First-principles data

Q: What does DD-PBE0 on HSE06 geometries give for the V_N–Be_Ga complex in hexagonal gallium nitride (charge +1, spin 1/2, about C3v symmetry, nucleus: Ga with 4 N at 1.94 to 1.95 Å, 3.22 Å from the atom with the most spin) (remark: this charge is never the stable one)?
A: The C_Q(⁶⁹Ga) is -3.74 MHz and the Voronoi atomic spin population ρ is 0.004 electrons.